First-principles data

Formula	Symmetry	Case	Functional	Remark	Result
HfO2 (hafnium(IV) oxide)	Pca21, No. 29	(Sr_Hf–V_O) defect complex, charge +1, spin 1/2, on the O site with 3 Hf at a mean 2.10 Å, about C1 symmetry, nucleus: Hf with 7 O at 2.05 to 2.26 Å, 2.08 Å from the atom with the most spin	DD-PBE0 on HSE06 geometries	this charge is never the stable one; the electron may be partly the host's own	integrated spin magnetization in the atom's Voronoi volume -0.013 electrons
Mo(NH2)3Cl2 + NH3 → Mo(NH2)4Cl + HCl (gas-phase protonolysis)	-	-	collision-limit rate theory on r2SCAN-D4//ωB97X-D3(BJ)	the same calculation in ωB97M-V missed its lab check on rates; no saddle was found, and the real rate may be far lower; a second search found a slower path, over a saddle	log10 k∞ at 100 °C (upper limit, k∞ in cm³ molecule⁻¹ s⁻¹) -19.7; log10 k∞ at 200 °C (upper limit, k∞ in cm³ molecule⁻¹ s⁻¹) -17.3; log10 k∞ at 300 °C (upper limit, k∞ in cm³ molecule⁻¹ s⁻¹) -15.7; log10 k∞ at 400 °C (upper limit, k∞ in cm³ molecule⁻¹ s⁻¹) -14.5
α-cristobalite SiO2(101) with 4.9 single silanols per nm²	-	band of the rock of CH3 bonded to N (mixed with the antisymmetric deformation of CH3 bonded to N; the higher in wavenumber of 2 such; 3 modes per cell) at the reacting site after the step Al-O-H* + Hf(NMe2)4 → Al-O-Hf(NMe2)3* + HNMe2 (earlier: AlMe3 monomer binds at O-H and loses Me as CH4, then H2O replaces the grafted group's Me with OH, releasing CH4 (twice)), 1.6 nm² cell	r2SCAN+rVV10	not checked against measurements; the product may have lower forms	IR intensity per cell with the field normal to the surface 37 km/mol
Zn2SnO4 (P4122) doped to 1.5×10²¹ cm⁻³ with Ta on the Sn sublattice (12.5% of sites)	-	neutral dopants in a periodic supercell, undoped r2SCAN lattice parameters, without SOC	r2SCAN meta-GGA	the same calculation in HSE06 missed its lab check	computed band-gap change ΔEg for jellium electron doping of the pure host to the same carrier concentration -0.021 eV; increase in the absorption threshold energy on adding the same number of electrons to the undoped host in jellium 1.362 eV; Drude effective mass of the pure host with as many conduction electrons on a homogeneous positive background 0.469 mₑ; unscreened ωp of the jellium-compensated pristine host at equal electron concentration 2.13 eV
amorphous mixed oxide of indium, gallium and zinc in the atomic proportions 1:3:2	-	Zn atom (neighbours O at 1.93, 1.94 and 2.05 Å; H at 1.62 Å; nearest metal Ga at 3.11 Å; 1.62 Å from the defect) at an O vacancy holding one H (charge -1; as H on metal; the missing O was bonded to 2 Ga and 1 Zn; nearest metals Ga at 1.5 Å, Ga at 1.7 Å, Zn at 2.3 Å, Ga at 3.2 Å and Ga at 3.3 Å)	r2SCAN ΔSCF	not checked against measurements; a learned potential made the glass; metals trap two of the electrons, and in HSE06 such forms are almost never as stable as charge +1; without the cell's charged background, about 0.2 eV higher per unit of positive charge	ΔEB(Zn 2p) with respect to the pristine-film Zn average -0.26 eV
an SnS-type monolayer of GeSe	-	at -4% biaxial strain, relaxed from a polar start	HSE06 on r2SCAN+rVV10 geometries	not checked against measurements; another form is lower than the polar one	2D electric polarization in the plane of the sheet 510 pC/m; Z_eff per metal atom over its polar displacement 5.5 e
first transition state in the aqueous cleavage of the Nb-N bond of NbO(OH)2-NHNbO(OH)2 (a cluster model of the oxidised surface of a nitride of Nb) by HF with H3O⁺	-	3 further explicit waters, etchant at 1 mol/L, its parts already together, a path on which the metal first binds the new group; at this point: Nb-F forms and H transfer	ωB97M-V/SMD//B3LYP-D4	-	Wiberg bond order (WBO) of the niobium–nitrogen bond to the leaving group 0.45; Wiberg index for the partially formed Nb-F bond 0.05
dissociation of adsorbed BHF2 into adsorbed BF2 and H on Rh(100)	-	-	r2SCAN+rVV10//rev-vdW-DF2	not checked against measurements	reaction energy at infinite separation of the adsorbed species -1.42 eV